{"formula": "W(110) (bare) against a-Si3N4 terminated by NH2 at 4.3 per nm² and NH at 4.3 per nm²", "case": "initial uptake of MoCl5 after the inhibitor CF3COOH (100 Pa; a full layer wherever it stays), precursor pressure at the surface 10 Pa", "xc": "transition-state theory on rev-vdW-DF2//r2SCAN+rVV10 (no better than guessing on published processes)", "remark": "this method missed its lab check on sticking probabilities; first steps on ideal surfaces, not a film's selectivity; one patch of a glass that a learned potential made; the limits are for a further step that takes 1 s or no time; the slab has a lower form; this approach missed its lab check on selectivity; uptake on Si3N4 is rough; uptake on W(110) is rough", "lower estimate of log10 of the relative uptake rate, W(110) vs. Si3N4, at T = 250 °C": 19.6, "lower estimate of log10 of the relative uptake rate, W(110) vs. Si3N4, at T = 400 °C": 12.6, "upper bound of log_10(r_W(110)/r_Si3N4), r = uptake rate, at 250 °C": 22.5, "upper bound of log_10(r_W(110)/r_Si3N4), r = uptake rate, at 400 °C": 18.8}